First-principles data

* the gas-phase dissociative electron attachment e⁻ + As(vinyl)3 → As(vinyl)2⁻ + C2H3: B2GP-PLYP-D3(BJ)//ωB97X-D3(BJ) (remark: not checked against measurements) E_th (thermochemical, 0 K) 1.59 eV